Calculated properties

Within LDA, MoReS2Te2 (Imm2) (biaxially strained by +2.4% in the (001) plane) is found to have a calculated Eg of 0.00 eV.
Ge7Si3 (R3m) (biaxially strained by -1.5% in the (0001) plane) was studied in PBEsol, where its calculated Eg equals 0.22 eV.
AlSbO4 (P3_121) was studied in PBE, where its calculated Eg equals 2.64 eV.
AuGa3 (Fm-3m) was studied in r2SCAN+SOC, where its calculated Eg equals 0.00 eV.